* Ge (Fd-3m), pure shear stress on the (110) plane in the [001] direction: HSE06 on r²SCAN geometries (remark: the same calculation in r2SCAN missed its lab check; a rough estimate, from a coarse k-mesh) ideal shear strength (estimated at the r2SCAN peak strain) 13.5 GPa